DFT results

We ran harmonic transition-state theory on RPBE//rev-vdW-DF2 on the reaction Rh(cyclo[CCHCHCHCH])(C2H4)2* → Rh(C2H4)2* + cyclo[CCHCHCHCH]* on Rh(100) (remark: an adsorbate's ring lies on the surface, and has nearly left its metal; the saddle has no imaginary mode on a rigid slab) and found that its base-10 logarithm of the forward reaction rate constant in s⁻¹ at 200 °C is 8.0, its base-10 logarithm of the forward reaction rate constant in s⁻¹ at 300 °C is 8.8 and its base-10 logarithm of the forward reaction rate constant in s⁻¹ at 400 °C is 9.4.

When the reaction Ru(acac)2(CO)2* → Ru(acac)2(CO)* + CO* on Ru(10-11) (acac: acetylacetonate) is calculated with harmonic transition-state theory on optB88-vdW//rev-vdW-DF2 (remark: the same calculation in rev-vdW-DF2 missed its lab check on barriers), the base-10 logarithm of the forward reaction rate constant in s⁻¹ at 200 °C is 12.1, the base-10 logarithm of the forward reaction rate constant in s⁻¹ at 300 °C is 12.3, the base-10 logarithm of the forward reaction rate constant in s⁻¹ at 400 °C is 12.5, the log₁₀(k_−1/s⁻¹), reverse step, per site with θ = 1 for each reacting adsorbate, T = 300 °C is 4.0 and the log10 γ at 300 °C, γ = reaction probability per gas-surface collision is 0.0.

We ran harmonic transition-state theory on optB88-vdW//rev-vdW-DF2 on the reaction Al(dmap)(CH3)* → Al(dmap)* + CH3* on Al-terminated Ni2Al3(10-11) (dmap: 1-dimethylamino-2-propoxide) (remark: the same calculation in rev-vdW-DF2 missed its lab check on barriers) and found that its base-10 logarithm of the forward reaction rate constant in s⁻¹ at 200 °C is 4.0, its base-10 logarithm of the forward reaction rate constant in s⁻¹ at 300 °C is 5.5, its base-10 logarithm of the forward reaction rate constant in s⁻¹ at 400 °C is 6.5 and its log₁₀(k_−1/s⁻¹), reverse step, per site with θ = 1 for each reacting adsorbate, T = 300 °C is 4.8.

We ran harmonic transition-state theory on RPBE//rev-vdW-DF2 on the reaction Ir(EtCp)(chd)* → Ir(EtCp)* + chd* on Ir(211) (chd: 1,3-cyclohexadiene) (remark: an adsorbate's ring lies on the surface, and has nearly left its metal; no saddle was found on the path) and found that its base-10 logarithm of the forward reaction rate constant in s⁻¹ at 200 °C is 7.9, its base-10 logarithm of the forward reaction rate constant in s⁻¹ at 300 °C is 9.0, its base-10 logarithm of the forward reaction rate constant in s⁻¹ at 400 °C is 9.8 and its log₁₀(k_−1/s⁻¹), reverse step, per site with θ = 1 for each reacting adsorbate, T = 300 °C is -6.7.

We ran harmonic transition-state theory on rev-vdW-DF2 on the reaction Al(hfac)I2* → AlI2* + hfac* on Al/Cu-terminated η2-CuAl(001) (axes b < c < a) (hfac: hexafluoroacetylacetonate) (remark: this method missed its lab check on barriers; DFT didn't follow the whole path) and found that its base-10 logarithm of the forward reaction rate constant in s⁻¹ at 200 °C is 7.0, its base-10 logarithm of the forward reaction rate constant in s⁻¹ at 300 °C is 8.2, its base-10 logarithm of the forward reaction rate constant in s⁻¹ at 400 °C is 9.0, its log₁₀(k_−1/s⁻¹), reverse step, per site with θ = 1 for each reacting adsorbate, T = 300 °C is 8.5 and its log10 γ at 300 °C, γ = reaction probability per gas-surface collision is 0.0.

We ran harmonic transition-state theory on optB88-vdW//rev-vdW-DF2 on the loss of one H atom from adsorbed HCOOH to the Mo(110) surface, leaving COOH* and H*, at a CH2CHCHCH2 precoverage of 1.8 per nm² (1.12 nm² cell) (remark: the same calculation in rev-vdW-DF2 missed its lab check on clean surfaces' barriers; the layer has a lower arrangement that the search missed; the barrier may be too high, as the path starts above the reactants' lowest state) and found that its base-10 logarithm of the forward reaction rate constant in s⁻¹ at 200 °C is 10.2, its base-10 logarithm of the forward reaction rate constant in s⁻¹ at 300 °C is 10.8, its base-10 logarithm of the forward reaction rate constant in s⁻¹ at 400 °C is 11.2 and its log₁₀(k_−1/s⁻¹), reverse step, per site with θ = 1 for each reacting adsorbate, T = 300 °C is 4.3.

We ran harmonic transition-state theory on RPBE//rev-vdW-DF2 on the dissociation of adsorbed Al(N(CH3)2)2Br into adsorbed Al(N(CH3)2)2 and adsorbed Br on Al-terminated D0₂₃-ZrAl3(110) and found that its base-10 logarithm of the forward reaction rate constant in s⁻¹ at 200 °C is 11.3, its base-10 logarithm of the forward reaction rate constant in s⁻¹ at 300 °C is 11.6, its base-10 logarithm of the forward reaction rate constant in s⁻¹ at 400 °C is 11.7, its log₁₀(k_−1/s⁻¹), reverse step, per site with θ = 1 for each reacting adsorbate, T = 300 °C is 8.7 and its log10 γ at 300 °C, γ = reaction probability per gas-surface collision is 0.0.

We ran harmonic transition-state theory on r²SCAN+rVV10//rev-vdW-DF2 on the reaction MoH2Cp2* → MoH2(Cp)* + (Cp)* on Si-terminated tetragonal MoSi2(112) precovered with 4.8 CH3 per nm² (1.65 nm² cell) (remark: the same calculation in rev-vdW-DF2 missed its lab check on clean surfaces' barriers; the surface itself rearranges; the layer rearranges into a higher form than its reference, and a lower one may exist; DFT didn't follow the whole path; may be too fast, as any rise to the separated fragments isn't counted) and found that its base-10 logarithm of the forward reaction rate constant in s⁻¹ at 200 °C is -16.5, its base-10 logarithm of the forward reaction rate constant in s⁻¹ at 300 °C is -11.4, its base-10 logarithm of the forward reaction rate constant in s⁻¹ at 400 °C is -7.8 and its log10 of the reactive uptake coefficient at 300 °C, excluding site blocking by the layer is -24.6.